First-principles data

We ran B2GP-PLYP-D3(BJ)//ωB97X-D3(BJ) on gaseous Ru(CO)(tBu-dad) (name: carbonyl(1,4-di-tert-butyl-1,4-diazabutadiene)ruthenium) (remark: a ground state's spin is unsure) and found that its singlet-to-triplet electronic energy change is 0.63 eV.